Calculated properties

Q: What does r2SCAN meta-GGA give for an In atom (bonded to 5 O; 3.64 Å from the defect) at interstitial H (charge +1; as a hydroxyl; nearest metals In at 2.9 Å, In at 2.9 Å, In at 2.9 Å, In at 3.1 Å and In at 3.1 Å) in In2O3 (amorphous) (remark: such values missed their lab check, which had only other elements; a learned potential made the glass)?
A: The C_Q (e²qQ/h) of ¹¹⁵In is 104 MHz and the electric field gradient asymmetry parameter is 0.52.

Task: estimate the transition-state theory on r2SCAN+rVV10 result for the reaction C11H19O2* + H* → Hthd at a full inhibitor layer of 2,2,6,6-tetramethyl-3,5-heptanedione (enol) (bound by Hthd + OH* → C11H19O2* + H2O; 1.4 per nm²) on amorphous SiO2 with 4.1 OH/nm² (slab cell with a surface area of 1.45 nm²) (remark: this method missed its lab check on layers' densities and losses; one patch of a glass that a learned potential made; the reference surface relaxed to a lower form; the slab has a lower form).
Answer: log10 k in s⁻¹ for the product desorption step at 250 °C 7.8

Task: estimate the RPBE//rev-vdW-DF2 result for CH3O(ads) on Mo(321) (lateral cell area: 1.11 nm²) (remark: the surface itself rearranges; a forced packing, past saturation).
Answer: mean formation energy per adsorbate at 16.2 per nm², referenced to CH4(g), H2O(g) and H2(g) 2.18 eV

Task: estimate the r2SCAN meta-GGA result for an In atom (bonded to 6 O; 3.68 Å from the defect) at interstitial H (charge -1; as H on metal; nearest metals Zn at 1.7 Å, In at 1.9 Å, Zn at 2.5 Å, Zn at 3.2 Å and In at 3.3 Å) in amorphous indium-zinc oxide (1:1 In:Zn) (remark: such values missed their lab check, which had only other elements; a learned potential made the glass; usually not the lowest form at this charge; the sign means little, as η is near 1).
Answer: C_Q (e²qQ/h) of ¹¹⁵In -211 MHz and electric field gradient asymmetry parameter 0.93

Q: What does optB88-vdW//rev-vdW-DF2 give for Ta((CH3)3CN)(HN(CH3)2)(N(CH3)2)2(NH) adsorbed on N-terminated ε-TaN(10-11) (remark: the same calculation in rev-vdW-DF2 missed its lab check)?
A: The formation energy taking Ta(s), CH4(g), NH3(g) and H2(g) as the reference states is 2.23 eV.

Q: What does HSE06 on r2SCAN geometries give for an O atom (bonded to 2 In, 1 Ga and 1 Zn; 2.83 Å from the defect) at an O vacancy holding one H (charge +1; as H on metal; the missing O was bonded to 1 In and 2 Ga; nearest metals Ga at 1.5 Å, Ga at 2.0 Å, In at 2.5 Å, In at 3.2 Å and Ga at 3.6 Å) in amorphous InGaZnO4 (cooled at 3 K/ps) (remark: such values missed their lab check; a learned potential made the glass; includes a lasting rearrangement of the glass; the sign means little, as η is near 1)?
A: The ¹⁷O NMR quadrupolar coupling parameter C_Q is 2.41 MHz.

Task: estimate the r2SCAN + Boltzmann transport with a constant mean free path result for In2PtCa (Cmcm, orthorhombic) (r2SCAN-optimized geometry with lattice parameters a < c < b) (remark: not checked against measurements).
Answer: three-axis-averaged transverse orbital Δρ/ρ(0) at Bℓ = 100 T nm (ℓ the mean free path) 2.2 %, three-axis-averaged transverse orbital Δρ/ρ(0) at Bℓ = 1000 T nm (ℓ the mean free path) 49 %, longitudinal orbital MR (three-axis average, field × mean free path = 100 T nm) 0.96 % and longitudinal orbital MR (three-axis average, field × mean free path = 1000 T nm) 21 %

Task: estimate the HSE06 (partly with r2SCAN force constants) + 3- and 4-phonon and isotope scattering result for β-SiC (remark: not checked against measurements).
Answer: mean phonon relaxation rate 1/τ (T = 300 K, f = 2 THz) 1.7 ns⁻¹, mean phonon relaxation rate 1/τ (T = 300 K, f = 3 THz) 9.5 ns⁻¹, mean phonon relaxation rate 1/τ (T = 300 K, f = 4 THz) 7.1 ns⁻¹, mean phonon relaxation rate 1/τ (T = 300 K, f = 6 THz) 22 ns⁻¹, mean phonon relaxation rate 1/τ (T = 300 K, f = 8 THz) 28 ns⁻¹ and mean phonon relaxation rate 1/τ (T = 300 K, f = 12 THz) 91 ns⁻¹

Q: What does r2SCAN with HSE06 band edges give for H on N's site in GaAl7N8 (Cm) (an ordered alloy, on the 4b site with 3 Al + 1 Ga neighbours at a mean 1.90 Å, with the pure elements as reservoirs) (remark: not checked against measurements)?
A: The formation energy for E_F in the middle of the band gap is 4.87 eV and the lowest-formation-energy charge state at midgap is 2 e.

Q: What does ωB97M-V//r2SCAN+rVV10 give for the ligand transfer F* + SiCl4 → Cl* + SiFCl3, which hands Cl to a top Zn atom (originally bonded to 4 F and 1 O; already with 1 Cl in place of as many F) on fluorinated wurtzite ZnO(10-10), with 11.9 F per nm² (1.34 nm² cell) (remark: not checked against measurements; the surface is metastable, as it has a lower form)?
A: The adsorption energy of the unreacted molecule (negative = exothermic) is -0.55 eV, the net reaction energy including product desorption, relative to the separated reactants is -0.96 eV, the reaction energy to the adsorbed products, referenced to the separated reactants, excluding desorption is -1.49 eV and the ΔE_des of the gaseous product is 0.52 eV.

Q: What does unimolecular rate theory on CCSD(T)//PBE0-D3(BJ) give for gaseous cyclo[C(CH2CH3)CH2CH2CHCHCH] (10 Pa in N2 diluent (100 Pa)) (remark: the same calculation in ωB97M-V missed its lab check on main-group rates; faster routes may be missing)?
A: The lg(k_upper / s⁻¹) at 100 °C, one-step unimolecular decomposition, sum over channels is -21.2, the lg(k_upper / s⁻¹) at 200 °C, one-step unimolecular decomposition, sum over channels is -12.7, the lg(k_upper / s⁻¹) at 300 °C, one-step unimolecular decomposition, sum over channels is -7.1, the lg(k_upper / s⁻¹) at 400 °C, one-step unimolecular decomposition, sum over channels is -3.2 and the temperature at which the maximum estimate of the total one-step unimolecular dissociation rate reaches 0.01 s⁻¹ is 440 °C.

Task: estimate the HSE06-D3(BJ)//r2SCAN+rVV10 with a CCSD(T) cluster correction result for the reaction SiH2I2(g) → SiH2I* + I* (dissociative adsorption) at two bonded surface atoms (bare Si and bare Si) on otherwise H-covered Si(110) (1.25 nm² cell) (remark: not checked against measurements).
Answer: precursor-state adsorption energy before reaction (negative = bound) -0.72 eV and energy of reaction, from isolated reactants to product -2.90 eV